DFT results

Compound & Symmetry & Case & Theory & Strain-induced change in total energy [meV atom⁻¹] & Average in-plane stress (tensile positive) [GPa] \\
\hline
Sn2Ge2SSe3 & No. 6 & +3% biaxial (001) strain at constant perpendicular cell length & rev-vdW-DF2 & 11.56 & 2.184 \\
PbCO2Cl & C2/m & +1% biaxial strain in the (010) plane & DFT-PBEsol & 0.774 & 0.739 \\